DFT results

r²SCAN predicts that RaGe4O9 (Pna21) has an E<sub>ST</sub>(h⁺) of 1.01 eV and a hole polaron level depth (ε<sub>pol</sub> − E<sub>VBM</sub>) of 2.62 eV.

r²SCAN predicts that SrSiN<sub>2</sub> (P2<sub>1</sub>/c, no. 14) has a donor level depth E<sub>C</sub> − E<sub>D</sub> (hydrogenic model) of 39.9 meV, an orbit radius of a donor electron in the hydrogenic model of 12.5 Å and a total (electronic + ionic) dielectric constant ε<sub>0</sub> for screening of a point charge of 14.5.

r2SCAN+rVV10 gives Al<sub>2</sub>Be<sub>3</sub>MgAg<sub>2</sub>Te<sub>8</sub> (P1, no. 1) a cell volume per atom of 27.5 A^3/atom.

r2SCAN+U predicts that Fe<sub>2</sub>Zn<sub>4</sub>O<sub>7</sub> (P2/m, no. 10) has a net magnetic moment μ of 0.00 Bohr magnetons per atom.

r²SCAN predicts that Hf<sub>4</sub>Ta<sub>2</sub>TlB<sub>8</sub>Bi (C2/c, no. 15) has a crystal elongation from the Wulff construction of 1.13, an ECS flatness of 8.54, a Wulff area ratio A<sub>hkl</sub>/A<sub>total</sub> for the dominant form of 83 %, a mean surface energy of the equilibrium morphology of 0.56 J/m² and a Wulff shape sphericity Ψ of 0.46.

r2SCAN+U+rVV10 gives the (100) surface of CuNb<sub>2</sub>O<sub>6</sub> (copper niobate) (P2<sub>1</sub>/c, no. 14) a surface energy per unit area of 1.12 J/m².

r²SCAN predicts that ordered Mg<sub>0.5</sub>Cd<sub>0.5</sub>S (Pna2<sub>1</sub>, no. 33) has a net magnetic moment μ of 0.00 Bohr magnetons per atom.

HSE06 gives CaPdF6 (R-3) a calculated min. direct gap of 4.51 eV.

r²SCAN predicts that the (112) surface of TiSi<sub>2</sub> (titanium disilicide) (I4<sub>1</sub>/amd, no. 141) has a surface energy per unit area of 1.68 J/m².

r²SCAN predicts that ZnMg<sub>2</sub>O<sub>3</sub> (P-3m1, no. 164) has a shear modulus of 104 GPa and a modulus of elasticity of 261 GPa.

r2SCAN+rVV10 gives ZnNa<sub>2</sub>Se<sub>2</sub> (Ibam, no. 72) a bulk modulus B<sub>0</sub> of 32 GPa.

r²SCAN gives Ac<sub>6</sub>AsS<sub>5</sub> (C2/m, no. 12) a bulk modulus B<sub>0</sub> of 75 GPa.

r²SCAN gives the ordered Cd<sub>0.25</sub>Zn<sub>0.75</sub>O (110) surface (Cmcm, no. 63) a surface energy per unit area of 0.70 J/m².

r2SCANh gives MnNiO<sub>2</sub> (R-3m, no. 166) an E<sub>g</sub> (r2SCANh) of 2.95 eV and an E<sub>g</sub>,dir − E<sub>g</sub> (r2SCANh) of 0.46 eV.

r²SCAN gives CdCoO3 (Pnma) an E<sub>form</sub> of -1.05 eV per atom.

r2SCAN+rVV10 gives SiCl2 (Cmcm) a net magnetic moment μ of 0.00 Bohr magnetons per atom.